{"compound": "orthorhombic In2AsSeBr", "space_group": "Pmn21, no. 31", "method": "r²SCAN with spin-orbit coupling", "r2SCAN Rashba coefficient αR at the CBM [eV Å]": 0.20, "fraction of the CBM spin texture along a single axis (r2SCAN) [%]": 99, "overall proportion of CBM spin polarization along one axis from r2SCAN [%]": 99, "valley splitting at the valence band maximum (r2SCAN) [meV]": 0.000}
{"compound": "KTaW2O9", "space_group": "Cm", "method": "r²SCAN", "remark": "without LO-TO splitting", "highest phonon wavenumber at q = 0 (without LO–TO splitting) [cm⁻¹]": 983}
{"compound": "monoclinic AgMoO6P", "space_group": "C2, no. 5", "method": "TASK", "theoretical difference between the minimum direct gap and the fundamental gap with the TASK functional [eV]": 0.07}
{"compound": "monoclinic CuPt2Li", "space_group": "P2/m, no. 10", "method": "r²SCAN", "ħω_p (r²SCAN) [eV]": 6.57, "r2SCAN resistivity of a square wire of width 8 nm at 300 K [uOhm cm]": 7.8, "phonon-limited resistivity at 77 K from the Ziman formula (r2SCAN) [uOhm cm]": 0.82, "phonon-limited temperature coefficient of resistivity α (r2SCAN, 300 K) [% per K]": 0.356, "τ_Drude (300 K, r2SCAN) [fs]": 23.4, "electrical resistivity anisotropy ratio (max/min)": 2.93}
{"compound": "rhombohedral BeK4As2", "space_group": "R-3m, no. 166", "method": "r²SCAN+rVV10 with independent particles and r²SCAN+rVV10's gap, at long wavelengths", "zero-frequency birefringence at the independent-particle level": 0.362, "static refractive index in the independent-particle approximation": 2.24}
{"compound": "tetragonal Bi5Hg2Li5", "space_group": "I4mm, no. 107", "method": "r²SCAN+rVV10, from the optical spectrum", "plasma frequency ωp of the free electrons [eV]": 7.12}
{"compound": "tetragonal Ag2BaSiSe4", "space_group": "I-42m, no. 121", "method": "r²SCAN+rVV10", "formation enthalpy [eV atom⁻¹]": -0.92}
{"compound": "BiThTe", "space_group": "Cmcm", "method": "r²SCAN+rVV10, from the optical spectrum", "plasma frequency ωp of the free electrons [eV]": 3.03}